Simulation summary

Within DFT-PBEsol, MnCo3Ga4 in P4/mmm, tetragonal is found to have a mass density of 9.001 g/cm3, an average nearest-neighbour interatomic distance of 2.470 angstrom, a lattice parameter along the a axis of 2.788 angstrom, a c-axis lattice parameter of 12.12 angstrom and a mean Co-site bond distance (CN = 8) of 2.458 angstrom.